Computed values

When the (11-20) face of AuSrAs [P6_3/mmc] (thickness t = 6.7 Å) is calculated with PET-MAD-S 1.6 (machine-learned potential), the specific surface energy is 0.8 J/m².